First-principles data

formula & case & method & remark & separation of the molybdenum atom from its closest neighbor [angstrom] \\
\hline
an extra Mo atom in amorphous HfSiO4 & charge +3, mean over cells' lowest sites & DFT (r2SCAN) & this method missed its lab check; a learned potential made the glass & 2.01 \\